DFT results

formula	space group	system	functional	remark	density of states within about 0.4 eV of the Fermi energy [states/eV per atom]
pyrite-type PtSb2	Pa-3	In substituting for Sb, 1 in 16	r²SCAN	-	0.283
orthorhombic CoCuSi2	Pmc21, orthorhombic	Pd-on-Co substitution, 1 of 8 replaced	r²SCAN+rVV10	-	0.288
trigonal TaMoS3Te	P3m1, trigonal	neutral Mo vacancy, supercell of 24 atoms	rev-vdW-DF2	-	0.791
trigonal TiNb3C2N2	P3m1, trigonal	Hf-on-Nb substitution (site 5 of 6), 16.7% Hf doping	PBEsol	-	0.556
trigonal Ga6N3AsP2	P31m, trigonal	-	LDA	-	0.095
hexagonal ZrSSe	P-6m2, hexagonal	-	LDA	-	0.327
cubic TaRu3	Pm-3m, cubic	neutral Ru-on-Ta antisite defect, supercell of 32 atoms	PBE	-	1.084
rhombohedral Sb	-	substitutional As atom, 1 of 32 replaced	PBEsol	doubtful	0.162
rhombohedral Hf3ZrCN3	R3m, rhombohedral	-	PBE	-	0.267
trigonal HfZr2CN2	P3m1, trigonal	O-on-N substitution (next to 3 Hf and 3 Zr), 1 of 8 replaced	AM05	-	0.283
Ti2C	C2/m	O substituting for C, 1 in 12	revPBE	-	0.681
TaSn3Se8	-	Sb-on-Sn substitution (site 1 of 2) in a sheet, 1 of 6 replaced	PBEsol	-	0.185
triclinic Co3Ni2Si10	P-1, triclinic	Mn-on-Ni substitution, 1 of 4 replaced	PBE	-	0.326
TiTaNbAl9	Fmm2	-	PBE	-	0.277
orthorhombic Si3C	Imm2, orthorhombic	neutral H interstitial, supercell of 40 atoms	rev-vdW-DF2	-	0.088
hexagonal Ti3Se4	P63/m, hexagonal	-	LAK	-	0.594